Simulation summary

cesium manganese hydride (Cs3MnH5) (space group I4/mcm) by r²SCAN => calculated VBM–CBM gap 2.5 eV
Pt3Ba2SbO12 (space group R-3m) by HSE => calculated VBM–CBM gap 0.0 eV